Computed values

Sr4SO3 (space group P-43m) by GGA-PBEsol => calculated lowest direct band-gap energy E_dir 2.346 eV